Formula  Space group  System  Method  Result
Pd$_3$Na$_2$O$_4$  Immm  Cu$_{\mathrm{Pd}}$ center (site 2 of 2), 1 in 12  r²SCAN  total spin moment per cell 1 μB; maximum site-projected spin moment 0.593 μB
AlGa$_3$BAs$_5$  Imm2  Sn$_{\mathrm{Al}}$ center, 1 in 5  r²SCAN  a-axis lattice constant 3.888 Å; b-axis length 3.900 Å; c-axis lattice parameter 27.84 Å; average distance from the dopant site to its 4 nearest neighbors 2.581 Å; relative variation of the volume per atom 1.177 %
Y2IrPt3Al4  P-4m2  Ga substituting for Al (site 1 of 3), 1 in 16  HSE12  DOS near E$_F$ (about ±0.4 eV) 0.420 states/eV per atom
Mo$_4$NbTaP$_6$  P$\bar{6}$m2  Sb$_{\mathrm{P}}$ center (next to 3 Mo and 3 Ta), 1 in 18  HSE06  DOS near E$_F$ (about ±0.4 eV) 0.368 states/eV per atom